scalar-relativistic ωB97M-V gives an isolated pair of neutral N and V atoms (lowest electronic state found, classical scattering by the repulsive part of the potential, by centre-of-mass energy) (remark: not checked against measurements) a momentum-transfer cross section (at 100 eV) of 1.90 Å², a momentum-transfer cross section (at 300 eV) of 1.14 Å², a momentum-transfer cross section (at 1000 eV) of 0.531 Å² and a momentum-transfer cross section (at 3000 eV) of 0.215 Å².
vdW-DF2 predicts that the TaCl5/NiAl(110) adsorption system with a bare substrate (molecularly adsorbed at 1.08 per nm²) has a shortest bond from adsorbate Ta to surface Ni of 2.53 Å.
r2SCAN+rVV10 gives hydroxylated rutile SnO2(110), with 4.7 terminal OH and 4.7 bridging OH per nm², after replacing 0.8 OH per nm² by F (1.29 nm² surface cell) (remark: from a provisional projection; sensitive to the slab's thickness) a mean F-Sn ICOHP (added F bonded to 1 Sn) of -5.07 eV and a mean F-Sn bond order ICOBI (added F bonded to 1 Sn) of 0.47.
HSE06 (partly with r2SCAN force constants) + T-matrix and Boltzmann transport predicts that La on Zn's site in ZnInGaO4 [R3m] (ordered model, charge +1, no free-carrier scattering, averaged over directions) (remark: the same calculation in r2SCAN missed its lab check on dopants that give free carriers; the defect's scattering is probably a little low; the real, disordered material conducts heat much less well) has a threshold defect concentration (lowering the lattice thermal conductivity at 300 K by 10%) of 7.3e+18 cm⁻³ and a threshold defect concentration (lowering the lattice thermal conductivity at 300 K by 50%) of 2e+20 cm⁻³.
transition-state theory on r2SCAN+rVV10 gives MoOCl4 adsorbed on a full inhibitor layer of butanal (bound by butanal → C4H7O* + ½ H2; 5.9 per nm²), less one molecule per cell, on clean (110) surface of molybdenum (1.54 nm² supercell) (remark: not checked against measurements; it binds more strongly between the inhibitors; the adsorbed precursor is ionized, so this holds only at about one per cell; with estimated vibrations) a Arrhenius activation energy of molecular desorption (400 °C) of 1.79 eV, a log10 of the prefactor of molecular desorption in s⁻¹ (400 °C) of 16.6, a log10 of the rate constant of molecular desorption in s⁻¹ (250 °C) of -0.7, a log10 of the rate constant of molecular desorption in s⁻¹ (400 °C) of 3.2 and a log10 of the rate constant of molecular desorption in s⁻¹ (550 °C) of 5.6.
ωB97M-V/C-PCM//B3LYP-D4 predicts that the aqueous reaction H2O2 + Nb(O)(OH)2(NHNb(O)(OH)2) → Nb(O)(OH)2(NH2) + Nb(O)(OH)2(OOH) (undissociated molecules at 1 mol/L in pure water, no explicit solvent) (remark: checked against only a few measurements) has a Gibbs energy of reaction at 25 °C of -39.7 kJ/mol.
transition-state theory on HSE06-D3(BJ)//r2SCAN+rVV10 gives the reaction O-H* + Ru(acac)2(CO)2 → O-Ru(acac)(CO)2* + Hacac (Ru(acac)2(CO)2 = bis(acetylacetonato)dicarbonylruthenium) on a-SiO2 with a surface OH coverage of 4.1 per nm² (1.45 nm² supercell, gas pressure 10 Pa) (remark: r2SCAN+rVV10 missed its lab check on sticking probabilities; an approximate top, which may be no true saddle; crowded by its periodic images; one patch of a glass that a learned potential made; the saddle may be that of another motion; the slab has a lower form) a Arrhenius activation energy of the reaction from the adsorbed state (250 °C) of 0.93 eV, a log10 of the rate constant of the reaction from the adsorbed state in s⁻¹ (250 °C) of 3.6, a log10 of the reverse rate constant in s⁻¹ (250 °C) of 8.1 and a log10 of the forward rate per site in s⁻¹, ignoring the reverse reaction (250 °C) of -0.4.
r2SCAN gives As on the Si site at the (114)[1-10] symmetric tilt grain boundary in C11b MoSi2 (X_Si substitutional at the GB, distance to GB plane 3.0 Å, one X atom per 0.81 nm²) (remark: not checked against measurements) a segregation energy from a substitutional site in bulk MoSi2 (negative if bound) of -0.10 eV.
r2SCAN+rVV10//rev-vdW-DF2 predicts that CCHNCC(a) → CCHNC(a) + C(a) on the nickel (111) surface (remark: not checked against measurements) has a reaction energy (each species adsorbed separately) of 0.44 eV.
r2SCAN gives the Ga_{Hf}–V_{O} center in HfZrO4 [Pc, No. 7] (polar orthorhombic polymorph, (001) planes occupied alternately by hafnium and zirconium, defect of net charge -1 at the oxygen position 2.04 to 2.14 Å from 2 Hf and 2.17 Å from 1 Zr) a Bader charge of Hf (one atom 4.0 Å from the defect's centre) of 2.66 e, a Bader charge of Zr (one atom 4.1 Å from the defect's centre) of 2.68 e and a Bader charge of Hf (one atom 4.8 Å from the defect's centre) of 2.66 e.
LAK on r2SCAN geometries predicts that an O atom (bonded to 1 In and 2 Ga; 2.82 Å from the defect) at an O vacancy (charge +2; the missing O was bonded to 2 In and 1 Ga; nearest metals Ga at 2.5 Å, In at 2.5 Å, In at 2.6 Å, Ga at 2.7 Å and In at 3.4 Å) in amorphous In-Ga-O with In:Ga = 1:1 (remark: such values missed their lab check; a learned potential made the glass) has a quadrupole coupling C_Q of ¹⁷O of 5.51 MHz.
B2GP-PLYP-D3(BJ)//ωB97X-D3(BJ) gives gaseous C6H5I (name: iodobenzene) a vertical ionization energy of 8.68 eV and an adiabatic ionization energy of 8.61 eV.
r2SCAN+rVV10 gives NF3/OH:4H-SiC(0001), with each top-layer Si bonded to a single OH (molecularly adsorbed at 1.02 per nm²) (remark: an idealized termination) a shortest hydrogen bond (O-H···N, from the surface's H to the acceptor) of 2.37 Å and a largest change in F-N bond length on adsorption of -0.001 Å.
HSE06 gives V_{Si} in beta-Si3N4 [P63/m, No. 176] (lowest-energy configuration for each charge state) (remark: the supercell may bias an open shell's anisotropy; not checked against measurements) a lowest principal value of the elastic dipole (positive if it expands the crystal) (charge -1, Fermi level at the valence band top) of -10.6 eV, a middle principal value of the elastic dipole (positive if it expands the crystal) (charge -1, Fermi level at the valence band top) of 0.7 eV and a highest principal value of the elastic dipole (positive if it expands the crystal) (charge -1, Fermi level at the valence band top) of 3.5 eV.
r2SCAN gives Sb_W at the unstable stacking fault along the 1/2[1-11] slip path on (110) in W [Im-3m, No. 229] a Bader charge of Sb (on the site nearest the fault plane) of -0.37 e, a distance from Sb to its nearest atom (on the site nearest the fault plane) of 2.788 Å, a Bader charge of Sb (far from the fault) of -0.35 e, a distance from Sb to its nearest atom (far from the fault) of 2.802 Å and a relaxation volume (far from the fault) of 3.2 Å³.
r2SCAN ΔSCF on r2SCAN+rVV10 geometries gives an O atom (in Cl3MoO; bonded to Mo) of the adsorbed product of the step O-H* + MoOCl4 → O-MoOCl3* + HCl on monoclinic HfO2(-111) hydroxylated to 2.3 bridged and 2.3 terminal OH groups/nm² (adsorbed at an areal density of 0.76/nm²) (remark: not checked against measurements; the product may have lower forms; less sure, as electrons probably drifted into a level that the hole pulls down) a core-level O 1s binding-energy shift (relative to O bonded to Mo in gaseous MoOCl4) of -3.00 eV and a final-state (screening) part of the O 1s shift (relative to O bonded to Mo in gaseous MoOCl4) of -1.13 eV.